DFT results

formula, symmetry, case, method, remark, result
amorphous In-Ga-O with In:Ga = 1:5, -, metal atom (of those within 4 Å) whose 1s level changes most at interstitial H (charge +1), DFT-r2SCAN, such values missed their lab check; a learned potential made the glass; some sites include a lasting rearrangement of the glass, size of the quadrupole coupling C_Q of ⁷¹Ga (mean over 7 sites where that is Ga) 19.7 MHz; size of the quadrupole coupling C_Q of ⁷¹Ga (lowest of 7 sites where that is Ga) 14.8 MHz; size of the quadrupole coupling C_Q of ⁷¹Ga (highest of 7 sites where that is Ga) 24.7 MHz; scatter (1σ) of the size of the quadrupole coupling C_Q of ⁷¹Ga (over 7 sites where that is Ga) 3.6 MHz; size of the quadrupole coupling C_Q of ⁷¹Ga (mean over the 4 sites where it's bonded to 4 O) 19.7 MHz; size of the quadrupole coupling C_Q of ⁷¹Ga (mean over the 3 sites where it's bonded to 5 O) 19.6 MHz
ligand redistribution SiHCl3(g) + Al(CH3)3(g) → SiCl3CH3(g) + AlH(CH3)2(g), -, -, PBE0-D3(BJ)//ωB97X-D3(BJ), not checked against measurements, "activation enthalpy at 298 K (from separated reactants, singlet path) 61.9 kJ/mol"
bare Ru(0001), -, "reaction [C4H9N]H* + Ru(EtCp)2 → [C4H9N]Ru(EtCp)* + EtCpH (Ru(EtCp)2 = bis(ethylcyclopentadienyl)ruthenium) at a full inhibitor layer of butylamine (bound by BuNH2 → C4H10N* + ½ H2; 2.5 per nm²), 1.57 nm² cell", optB88-vdW//r2SCAN+rVV10, not checked against measurements; an unconfirmed saddle, transition-state energy (relative to the separated reactants) 1.70 eV; activation barrier (from the adsorbed state) 2.73 eV
amorphous Si3N4 surface with 4.3 NH2 nm⁻² and 4.3 NH nm⁻², -, "butyl(dimethylamino)dimethylsilane adsorbed, 2.33 nm² supercell, gas pressure 10 Pa", transition-state theory on HSE06-D3(BJ)//r2SCAN+rVV10, not checked against measurements; one patch of a glass that a learned potential made; the slab has a lower form, "log10 of the equilibrium fractional coverage by the intact molecule, ignoring reactions (250 °C) -7.1"
α-cristobalite SiO2(101) with 4.9 NH2 per nm², -, "band of the N-H stretch of NH bonded to Hf and Si (one mode per cell) at the reacting site after the step N-H* + HfCl4 → N-HfCl3* + HCl, 1.6 nm² cell", DFT-PBEsol, one of several forms of this termination; the product may have lower forms, mean length of the stretching bonds 1.035 Å
the aqueous cleavage of the Si-O bond of Si(OSiH3)3-OH (a cluster model of SiO2) by NH2OH (by its O), -, "3 further explicit waters, etchant at 1 mol/L, associative path", ωB97M-V/SMD//B3LYP-D4, this method missed its lab check, "Gibbs energy of the reactant complex relative to the separated reactants (25 °C) 28.0 kJ/mol; Gibbs energy of the first transition state relative to the separated reactants (Si-O forms, 25 °C) 49.9 kJ/mol; Gibbs energy of the first intermediate relative to the separated reactants (adduct, 25 °C) 31.4 kJ/mol; Gibbs energy of the second intermediate relative to the separated reactants (adduct, 25 °C) 72.5 kJ/mol; Gibbs energy of the third transition state relative to the separated reactants (Si-O breaks, 25 °C) 76.9 kJ/mol; Gibbs energy of the product complex relative to the separated reactants (25 °C) 38.7 kJ/mol"
CaPt2, P63/mmc, DFT-r2SCAN optimised crystal structure, LAK, -, mean Fermi velocity 4.22 ×10⁵ m/s
the reaction BN* → B* + N* on Rh(111), -, -, rev-vdW-DF2, not checked against measurements, reaction energy (each species adsorbed separately) -0.24 eV
H-terminated Si0.5Ge0.5(100)-(2×1) (one H per dimer atom), -, "O atom (in O2; bonded to O, and to Si of the surface; one of 2 alike) of reacted O2 (inserted into a surface Si-Si bond), coverage 0.82 × 10¹⁴ cm⁻²", r2SCAN on r2SCAN+rVV10 geometries, "one random arrangement of the alloy; other products may be lower; less sure, as electrons probably drifted into a level that the hole pulls down", "Bader charge of O (with the core hole, counting its charge) -0.56 e; adsorbate's gain of Bader electrons with the core hole (which overstates the charge transfer) 0.62"
reaction chain-C6* → CCCCC* + C* on Al/Rh-terminated RhAl(110), -, chain-C6: a chain of bare carbon atoms, rev-vdW-DF2, not checked against measurements, reaction energy (each species adsorbed separately) 1.27 eV
baddeleyite (ZrO2), -, "(O_{i} + Si_{Zr}) complex, ground-state structure at each charge state q", DFT-HSE06, not checked against measurements, "relaxation volume (charge -2, Fermi level at the valence band top) -3.5 Å³; relaxation volume (charge -2, Fermi level at the conduction band bottom) -2.4 Å³; slope of the formation energy with tensile biaxial strain in the (001) plane (charge -2, Fermi level at the valence band top) -2 meV/%; slope of the formation energy with tensile strain under uniaxial stress along [100] (charge -2, Fermi level at the valence band top) -10 meV/%"
Rh_6 cluster on the clean Ti-terminated TiN(111) surface, -, "lowest-lying isomer found, unreacted with the support", DFT-PBEsol, "the same calculation in r2SCAN+rVV10 missed its lab check; a larger cell may hold a lower, longer shape; the slab's magnetism may be an artefact", energy per atom relative to the bulk metal -0.55 eV; binding energy per atom against free atoms (positive if bound) 7.22 eV; energy to split into adsorbed clusters of 4 and 2 atoms 0.31 eV; energy to split into adsorbed clusters of 3 and 3 atoms 0.22 eV
O in place of one Al atom 4.0 Å below the Al-terminated Al3Ti(110) surface, -, O relaxes off the site, BEEF-vdW on rescaled rev-vdW-DF2 geometries, the same calculation in rev-vdW-DF2 missed its lab check on pure metals, "substitution energy (O taken from gaseous H2O minus H2, Al returned to solid Al) 1.04 eV"
gas-phase fragmentation [ZrHCl3]⁺ (rearranged structure) → [ZrHCl2]⁺ + Cl, -, -, ωB97M-V//ωB97X-D3(BJ), not checked against measurements, dissociation energy at 0 K 2.88 eV
"one Fe atom on free-standing monolayer 1H-MoS2 with a 21.8° tilt boundary of pentagons and heptagons, with Mo-Mo bonds", -, -, HSE06+rVV10 on r2SCAN+rVV10 geometries, not checked against measurements; leaving the opening costs more, barrier to pass through the sheet from where it lands 0.91 eV
amorphous 2:2:1 indium-gallium-zinc oxide, -, "O atom (bonded to 4 In at 2.09 to 2.39 Å), pristine, quenched model 7", r2SCAN with semicore states, such values missed their lab check; a learned potential made the glass, quadrupole coupling C_Q of ¹⁷O -1.06 MHz